DFT results

compound, symmetry, system, theory, result
hexagonal V₂Fe₃Si, "P6₃/mmc, #194", -, r²SCAN, ρλ product along the least favorable axis 23.1 ×10⁻¹⁶ Ω m²
tetragonal Hf₂Pt₉Ag, "P4/mmm, #123", -, r²SCAN, avg. Bader charge (Hf) 2.00 e; avg. Bader charge (Pt) -0.48 e; avg. Bader charge (Ag) 0.29 e
tetragonal LiGdCr₂O₈, "I4̄m2, #119", -, r²SCAN, 300 K effective density of valence-band states NV 3.2e+20 cm^-3; valence-band separation Ev1 − Ev2 within the VBM spin channel 0.04 eV; magnitude of the VBM offset between spin channels 0.01 eV
rhombohedral Cs₂YCd₃F₁₂, "R3̄m, #166", -, r²SCAN, computed electronic band gap 0.00 eV
hexagonal Ba₂Zn₂SnSi, "P6̄m2, #187", Mössbauer hyperfine parameters of 119Sn, r²SCAN, Sn isomer shift relative to CaSnO₃ or SnO₂ 1.81 mm/s; Mössbauer quadrupole splitting of tin 0.33 mm/s; tin electric field gradient (Vzz) -3.93 ×10²¹ V/m²; Sn-site field-gradient asymmetry parameter 0.00
monoclinic C₁₂H₁₆N₂O₆S₂, "P2₁/c, #14", -, r2SCAN+SOC, valence-band spin splitting 0.00 meV; spin-splitting parameter α of the valence band 0.00 eV Å; spin splitting ΔCB 0.00 meV; spin-splitting coefficient α for conduction electrons 0.00 eV Å
orthorhombic Ca₂Zn₃In, "Fmmm, #69", -, r²SCAN, interband part of Im ε(ω) at a photon energy of 0.5 eV 37; interband part of Im ε(ω) at a photon energy of 0.75 eV 25; interband part of Im ε(ω) at a photon energy of 1 eV 28; interband part of Im ε(ω) at a photon energy of 1.25 eV 32; interband part of Im ε(ω) at a photon energy of 1.5 eV 24; interband part of Im ε(ω) at a photon energy of 2 eV 8.8
YIr2Al3, P6/mmm, -, r²SCAN, average Bader volume per Y atom 15.9 Å³; average Bader volume per Ir atom 31.2 Å³; average Bader volume per Al atom 8.0 Å³
trigonal CsCaInCl₆, "P312, #149", -, r2SCAN+rVV10, CBM effective mass 0.97 m0
monoclinic Y₄Nb₂In₃C₃, "C2/c, #15", -, r²SCAN, volume per atom 19.8 A^3/atom
tetragonal SrSbS₂F, "P4/nmm, #129", -, r2SCAN+rVV10, CBM effective mass 0.13 m0
LiYPaSe4, Imma, -, r2SCAN+rVV10, a-axis electron effective mass 0.96 m0; electron mass parallel to the c-axis 1.2 m0; electron effective mass along b 1.5 m0
monoclinic Cs₂TlGe₂I₇, "C2/m, #12", -, r2SCAN+rVV10, avg. Bader charge (Cs) 0.83 e; avg. Bader charge (Tl) 0.74 e; avg. Bader charge (Ge) 0.73 e; avg. Bader charge (I) -0.55 e
GeO2, C2/c, -, r²SCAN, germanium electric field gradient (Vzz) 1.25 ×10²¹ V/m²; Ge-site field-gradient asymmetry parameter 0.76; magnitude of the Ge quadrupole coupling constant 5.93 MHz; highest nuclear quadrupole resonance frequency of germanium 0.941 MHz
tetragonal TiTa₅W₂, "I4/mmm, #139", -, r²SCAN, interband part of Im ε(ω) at a photon energy of 3 eV 17; interband part of Im ε(ω) at a photon energy of 5 eV 19
orthorhombic Nb₂PtGa, "Pmmm, #47", -, r²SCAN, formation enthalpy -0.52 eV per atom